Calculated properties

Task: estimate the r2SCAN+rVV10 result for the (102) face of tetragonal Zn2GeTe4 (I-42m).
Answer: surface energy σ 0.47 J/m^2

Task: estimate the r2SCAN result for the (21-37) face of rhombohedral Ti3Nb2Ru2 (R-3m).
Answer: surface energy σ 2.62 J/m^2

Task: estimate the the study of a defect in DD-RSH-CAM (with r2SCAN's lattice and size correction) result for the V_{O} defect in tetragonal LaOF.
Answer: E_C − E_D of the anion vacancy (DD-RSH-CAM) 2.14 eV, defect acceptor ionization energy E_A − E_V from DD-RSH-CAM 6.89 eV and distance of the deepest charge transition level from the closer band edge, calculated with DD-RSH-CAM 3.08 eV

Q: What does r2SCAN give for monoclinic Sc5Se6 (C2/m)?
A: The mean atomic volume is 21.8 Å³ per atom.

Q: What does HSE06 give for In2GeTe6 (C2/c)?
A: The theoretical E_gap is 1.25 eV.

Q: What does r2SCAN+U ΔSCF, scaled to measurement give for tetragonal SrMg2Al2N4 (P4/m) (site: Sr2)?
A: The predicted lowest Ce³⁺ 4f → 5d excitation energy is 2.23 eV.

Task: estimate the r2SCAN result for rhombohedral La2NF (R-3m).
Answer: theoretical E_gap 0.00 eV

Task: estimate the r2SCAN result for orthorhombic PbAl2O4 (Ama2).
Answer: electronic dielectric permittivity ε_el (r2SCAN meta-GGA) 3.47

Q: What does HSE06 give for hexagonal NaNbSeS (P-6m2)?
A: The net magnetic moment μ is 0.00 μB/atom.

Q: What does r2SCAN+U give for tetragonal Ti2SnO6 (I41/amd)?
A: The heat of formation is -2.80 eV atom⁻¹.

Task: estimate the r2SCAN result for Ca12TcIr11 (P-31m).
Answer: mean atomic volume 24.4 Å³ per atom

Q: What does r2SCAN+rVV10 give for orthorhombic Sc4Cr5MoO24 (Cmm2)?
A: The mean atomic volume is 13.4 Å³ per atom.

Q: What does r2SCAN+rVV10 give for Ba3RuO6 (P21/c)?
A: The mean atomic volume is 16.4 Å³ per atom.

Q: What does r2SCAN give for TmTa2Pt15Sn2 (I4/mmm)?
A: The mass density is 19.02 g/cm^3, the ΔE vs. competing phases is 6 meV per atom and the density of states at the Fermi energy is 0.17 per eV per atom.

Task: estimate the HSE06 result for hexagonal LiSrAs (P63/mmc).
Answer: theoretical smallest valence-to-conduction band separation at the same k-point 1.95 eV and theoretical electronic band gap E_g with SOC included 1.77 eV

Q: What does r2SCAN+rVV10 give for tetragonal Ba3Pb2O3 (I4/mmm)?
A: The net magnetic moment μ is 0.00 μB/atom.

Task: estimate the r2SCAN+rVV10 result for the (111) face of chalcopyrite CuGaS2 (remark: may be polar).
Answer: surface energy σ 0.90 J/m^2

Q: What does r2SCAN give for Lu2Zr3S9 (R-3m)?
A: The electronic dielectric permittivity ε_el (r2SCAN meta-GGA) is 7.02.

Q: What does r2SCAN give for monoclinic YIrO5 (C2/c)?
A: The elongation of the equilibrium crystal shape is 1.45, the flatness of the Wulff construction is 1.22, the fraction of the Wulff shape covered by the predominant {hkl} family is 48 %, the ⟨γ⟩_Wulff is 0.63 J/m^2, the formation energy of a 5 nm nanoparticle is -1.605 eV atom⁻¹ and the equilibrium morphology sphericity is 0.83.

Q: What does r2SCAN+U give for monoclinic Y11MnW12O48 (P2/m) (remark: the magnetic order is undecided)?
A: The net magnetic moment μ is 0.11 μB/atom.

Q: What does r2SCAN give for trigonal Zr15WN16 (P-3m1)?
A: The heat of formation is -1.81 eV atom⁻¹.

Q: What does r2SCAN give for orthorhombic Ba3Pd2 (Pnnm)?
A: The mass density is 5.63 g/cm^3, the ΔE vs. competing phases is 28 meV per atom, the cohesive energy per atom is 3.34 eV atom⁻¹ and the density of states at the Fermi energy is 0.43 per eV per atom.

Task: estimate the r2SCAN result for Sc3AsS3 (Pm-3m).
Answer: mean atomic volume 20.7 Å³ per atom

Task: estimate the r2SCAN result for monazite-type YPO4.
Answer: mass density 4.48 g/cm^3, ΔE vs. competing phases 38 meV per atom and cohesive energy per atom 6.41 eV atom⁻¹
Experimentally, YPO4 (xenotime, I41/amd) has a density of 4.25 g/cm³.

Q: What does r2SCAN give for orthorhombic Ba2Sr2Ca2H7Cl4F (Pmm2)?
A: The K_0 is 43 GPa.

Task: estimate the r2SCAN+rVV10 result for rhombohedral PbCd2Br6 (R-3m).
Answer: heat of formation -1.02 eV atom⁻¹

Q: What does r2SCAN give for cubic Ni7Ge (Fm-3m)?
A: The modulus of elasticity in shear is 95 GPa and the Young's modulus (Y) is 247 GPa.

Task: estimate the r2SCAN result for orthorhombic Na2W2O7 (Cmce).
Answer: net magnetic moment μ 0.00 μB/atom

Task: estimate the NEVPT2 result for orthorhombic MgTa2O6 (Pbcn).
Answer: position of the ³T_2(³F) band of Ni²⁺ 0.76 eV, E(³T_1(F)) of Ni²⁺ 1.30 eV and E(³T_1(P)) of Ni²⁺ 3.00 eV

Q: What does r2SCAN give for La2CdAs4 (Cm)?
A: The net magnetic moment μ is 0.00 μB/atom.

Q: What does r2SCAN give for Nb2Pb2C (P-3m1)?
A: The mean atomic volume is 20.6 Å³ per atom.

Q: What does r2SCAN give for the (114) face of tetragonal TaPd12Al3 (P4/mmm)?
A: The workfunction is 4.82 eV.